Computed values

- ScIr2In [Fm-3m], neutral antisite Sc on the In sublattice, 32-atom cell: r2SCAN (remark: doubtful: the average over energy may be far from the value at the Fermi level itself, and can even change the other way) DOS within ~0.4 eV of EF 0.256 states/eV per atom
- TaWSe2Te2 [P3m1], neutral Ta vacancy defect (next to 3 Se and 3 Te), 36-atom cell: rVV10 DOS within ~0.4 eV of EF 0.396 states/eV per atom
- Zr2Nb3Fe [R-3m], Sc substitutional on Nb, 16.7% Sc: HSE06 DOS within ~0.4 eV of EF 0.672 states/eV per atom
- PtAl5 [I4/mcm]: MS1 DOS within ~0.4 eV of EF 0.230 states/eV per atom
- K3TiNb2O9 [P-3m1], neutral K vacancy defect (site 2 of 2), 30-atom cell: HSE06 DOS within ~0.4 eV of EF 0.380 states/eV per atom
- Na2CoS2 [Ibam], Sb substitutional on S, 1 in 12: SCAN+rVV10 DOS within ~0.4 eV of EF 0.241 states/eV per atom, spin polarization P close to the Fermi level -12.95 %, total magnetic moment per cell 16.99 Bohr magnetons, maximum local spin moment 2.304 Bohr magnetons
- YPdZnGe2 [I-4m2]: r2SCAN DOS within ~0.4 eV of EF 0.207 states/eV per atom
- Ti6Pt7Al16 [Fm-3m], Ga substitutional on Al (13-fold site), 1 in 16: r2SCAN DOS within ~0.4 eV of EF 0.290 states/eV per atom
- Sn4S5 [I4/m]: PBEsol DOS within ~0.4 eV of EF 0.398 states/eV per atom
- NbAsSe5, Ta substitutional on Nb in a sheet, 1 in 4: LDA DOS within ~0.4 eV of EF 0.352 states/eV per atom
- Pt [I4/mmm], Rh substituting for Pt, 1 in 32: r2SCAN DOS within ~0.4 eV of EF 1.042 states/eV per atom
- Sc3RuAl3Sn2 [P-62m], W substitutional on Sc, 1 in 9: HSE06 DOS within ~0.4 eV of EF 0.203 states/eV per atom
- Ba7Al10 [R-3m], Ge substitutional on Al (site 2 of 3), 1 in 20: BEEF-vdW DOS within ~0.4 eV of EF 0.512 states/eV per atom
- Mg2Ir5B2Ge [P4/mbm], Sn substitutional on Ge, 1 in 4: SCAN+rVV10 DOS within ~0.4 eV of EF 0.140 states/eV per atom
- Au5Ag5Sn2 [C2/m]: AM05 DOS within ~0.4 eV of EF 0.281 states/eV per atom
- Pa3As4 [I-43d]: HISS DOS within ~0.4 eV of EF 0.829 states/eV per atom
- HfCu8In3 [Cm], Ag substituting for In (next to 12 Cu, 3 Hf and 1 In), 1 in 9: PBEsol DOS within ~0.4 eV of EF 0.246 states/eV per atom
- TiV5Sn2 [P-4m2]: r2SCAN DOS within ~0.4 eV of EF 1.301 states/eV per atom
- CdI2-type HfTe2: r2SCAN+SOC DOS within ~0.4 eV of EF 0.225 states/eV per atom
- Hf5Ta2C7 [C2/m], neutral C vacancy defect (site 1 of 4), 42-atom cell: HSE06 DOS within ~0.4 eV of EF 0.188 states/eV per atom
- Hf4C2SbAs [P-6m2]: rev-vdW-DF2 DOS within ~0.4 eV of EF 0.434 states/eV per atom
- Mg4Pt2Ag [R-3m], Cd substitutional on Ag, 1 in 4: HSE06 DOS within ~0.4 eV of EF 0.298 states/eV per atom
- Cu3SbSe4 [Pmn2_1], P substitutional on Se (site 1 of 3), 1 in 16: PBEsol DOS within ~0.4 eV of EF 0.412 states/eV per atom
- Y2AuZn3Ga4 [C222]: SOGGA11 DOS within ~0.4 eV of EF 0.316 states/eV per atom
- Zr3PtCu2Al3 [P31m], neutral antisite Pt on the Al sublattice, 27-atom cell: PBEsol DOS within ~0.4 eV of EF 0.665 states/eV per atom
- ordered SnS1.25Te0.75 [P3m1], neutral native S interstitial, 36-atom cell: r2SCAN+D3(BJ) DOS within ~0.4 eV of EF 0.213 states/eV per atom
- corundum-type V2O3: TM DOS within ~0.4 eV of EF 0.582 states/eV per atom, spin polarization P close to the Fermi level 76.64 %, maximum local spin moment 1.859 Bohr magnetons; vs measured: ordered moment = 1.2 μB (for V)
- Cr4Rh4Ni5 [I4/m]: PBEsol DOS within ~0.4 eV of EF 1.274 states/eV per atom
- CaY2ZrAs4 [P2/m], neutral antisite Ca on the Zr sublattice, 32-atom cell: HSE06 DOS within ~0.4 eV of EF 0.211 states/eV per atom
- ZrSnS3Te [P3m1]: r2SCAN+D3(BJ) DOS within ~0.4 eV of EF 0.131 states/eV per atom
- Cu3Ga [Pm-3m]: HSE06 DOS within ~0.4 eV of EF 0.236 states/eV per atom
- Rh4CuAl3 [R-3m]: OFR2 DOS within ~0.4 eV of EF 0.381 states/eV per atom